RPBE//rev-vdW-DF2 predicts that the reaction H2* → 2 H* on Ni/Si-terminated NiSi(010) (axes b < a < c) (remark: the reactant is unbound in this method, so this means little) has a forward barrier Ea,fwd, referenced to the adsorbed reactant of 0.39 eV.
RPBE//rev-vdW-DF2 gives CH3CH2OH* → CH3CHOH* + H* on Rh(111) precovered with 3.0 CH2CHCH2/nm² (1.01 nm² cell) (remark: the reactant is unbound in this method, so this means little) a forward barrier Ea,fwd, referenced to the adsorbed reactant of 1.09 eV.
rev-vdW-DF2 gives the breakup of surface-bound Mo(C6H6)2 into adsorbed Mo(C6H6) and C6H6 fragments on the (110) face of molybdenum already carrying 9.1 CO per square nanometer (1.75 nm² cell) (remark: this method missed its lab check on clean surfaces' barriers; the program warned about an electronic state; the barrier may be too high, as the path starts above the reactants' lowest state; the path may rise further; only an estimate, as no saddle converged) a forward barrier Ea,fwd, referenced to the adsorbed reactant of 0.90 eV.
r2SCAN+rVV10//rev-vdW-DF2 predicts that the surface step Ir(acac)(CO)2* → Ir(acac)(CO)* + CO* on Al-precovered Ir(111) (11.2 Al/nm²) (1.61 nm² cell, acac: acetylacetonate) (remark: the same calculation in rev-vdW-DF2 missed its lab check on clean surfaces' barriers; the surface itself rearranges; a bond is so stretched that an adsorbate may be little more than its pieces; the layer rearranges into a higher form than its reference, and a lower one may exist; it may split as it lands; the search may have missed a lower arrangement of the layer; a lower path, on which other bonds change too, may exist; DFT didn't follow the whole path) has a forward barrier Ea,fwd, referenced to the adsorbed reactant of 0.70 eV.
RPBE//rev-vdW-DF2 predicts that the surface reaction SiH(CH3)3_ads → SiH(CH3)2_ads + CH3_ads on Ru(0001) with a F precoverage of 11.8 × 10¹⁴ atoms/cm² (1.02 nm² cell) (remark: only an estimate, as no saddle converged; the reactant is unbound in this method, so this means little) has a forward barrier Ea,fwd, referenced to the adsorbed reactant of 2.74 eV.